Task: estimate the r2SCAN ΔSCF on HSE06 geometries result for a Zr atom (bonded to 6 O at 1.94 to 2.37 Å; 2.1 Å from the defect's centre; 0.4 Å into the amorphous ZrO2 from the interface) at an O vacancy (charge +2; 0.5 Å into the amorphous Al2O3 from the interface) in a stack of amorphous ZrO2 on amorphous Al2O3 (remark: atoms' shifts narrowly missed their lab check; one small model of the interface; includes a wider rearrangement of the stack; not converged with the cell's size).
Answer: Zr 3d chemical shift relative to the same atom in the absence of the defect 0.39 eV